Compound & Symmetry & System & Theory & Remark & Result \\
\hline
SnGeSeTe & Pmn21 & - & rev-vdW-DF2 & doubtful: the gap is so narrow that the bands may be inverted & electron effective mass 0.23 m_0 \\
NbWCo4 & F-43m & - & DFT-PBEsol & - & magnetization M 0.13 Bohr magnetons per atom \\
WVO$_4$ & P2$_1$/c & - & DFT-PBE & - & mean atomic volume 11.0 Å³ per atom \\
TaCoCuAl & Pmm2 & - & optB86b-vdW & - & E$_{form}$ -0.06 eV atom⁻¹ \\
ScAl$_2$GaO$_6$ & R3 & - & DFT-PBEsol & - & electron effective mass 0.44 m_0 \\
Ta2WMoSe8 & P3m1 & +1.5% uniaxial strain along [11-20] & PBE+D3(BJ) & - & mean atomic volume 20.7 Å³ per atom \\
GaAl2 & I4/mmm & -0.8% uniaxial strain along [100] & DFT-PBEsol & doubtful: the k-mesh, or the interpolation on it, may be too coarse & length of lattice vector c 11.67 Å; ρ 4.133 g/cm³; mean nearest-neighbor separation 2.827 Å; distance from gallium to the closest atom in its first coordination shell 2.844 Å; first-shell Ga bond distance (max.) 2.935 Å; strain averaged over the two transverse directions 0.233 % \\
Ga$_6$InAlN$_8$ & P-42m & under biaxial strain of +0.5% in the (001) plane & PET-OMAD-S (machine-learned potential) & - & strain-induced change in total energy 0.427 meV atom⁻¹; direction-averaged in-plane stress σ$_{ip}$ (positive for tension) 1.135 GPa \\